r²SCAN gives non-crystalline germanium-antimony-tellurium-selenium (35 at.% Ge, 9 at.% Sb, 25 at.% Te and 31 at.% Se) (remark: a learned potential made the glass) a static dielectric constant of 28.1. r²SCAN gives non-crystalline silicon-nitrogen-oxygen (53 at.% Si, 40 at.% N and 7 at.% O, density 2.881 g/cm³) (remark: a learned potential made the glass) a static dielectric constant of 11.2. r²SCAN predicts that non-crystalline Zn18.5Si11.1W7.4O63 (remark: a learned potential made the glass) has a static dielectric constant of 8.60. r²SCAN gives non-crystalline Hf22.7Al6.5Zr5.2O65.6 (remark: a learned potential made the glass) a static dielectric constant of 17.6. r²SCAN gives non-crystalline Si16.7B8.7P8O66.6 (remark: a learned potential made the glass) a static dielectric constant of 4.07. r²SCAN gives non-crystalline Ta21.7Nb6.9O71.4 (remark: a learned potential made the glass) a static dielectric constant of 21.2. r²SCAN gives non-crystalline Hf21.4Lu14.3O64.3 (remark: a learned potential made the glass) a static dielectric constant of 18.2. r²SCAN gives non-crystalline Hf26.1Lu12.8O40.3N20.8 (remark: a learned potential made the glass) a static dielectric constant of 21.6. r²SCAN gives non-crystalline Ge2Te3Se5 (remark: a learned potential made the glass) a static dielectric constant of 14.2. r²SCAN predicts that non-crystalline Zr16.1Ti9.7Nb6.5O67.7 (remark: a learned potential made the glass) has a static dielectric constant of 27.0. r²SCAN gives non-crystalline Zn19.4Si10.4W7.5O62.7 (remark: a learned potential made the glass) a static dielectric constant of 9.26. r²SCAN predicts that non-crystalline Pb3.4Te31O65.5 (remark: a learned potential made the glass) has a static dielectric constant of 25.0.